Calculated properties

1. m-hafnium(IV) oxide, complex formed by substitutional Nb on the Hf site and substitutional Zr on the Hf site, charge -1, spin 1, about C1 symmetry, nucleus: Nb with 7 O at 2.11 to 2.28 Å, part of the defect and with the most spin: hybrid DFT (HSE06) spin density integrated over the atom's Voronoi cell 1.487 electrons, integrated s spin density inside the atomic PAW sphere 0.010 electrons, atomic p spin population ρp (PAW sphere) 0.013 electrons, integrated d spin density inside the atomic PAW sphere 1.423 electrons
2. amorphous SiO₂ surface with 4.1 fluorine atoms per square nanometer, etch step (*O)2SiF2 + HF(g) + HF(g) → (*O)SiF3 + *OH + HF(g) (HF breaking the Si-O back bond, with a second HF as the proton's relay; once the site has reacted with 1 HF), at the Si that starts bonded to F at 1.56, F at 1.57, O at 1.60 and O at 1.60 Å, whose 1.60 Å bond breaks, 1.45 nm² cell: r2SCAN+rVV10 (remark: one patch of a glass that a learned potential made; one site of one small amorphous model; the surface is metastable, as it has a lower form) product Si-F bond length (new bond) 1.56 Å, product O-H bond length (new bond) 0.97 Å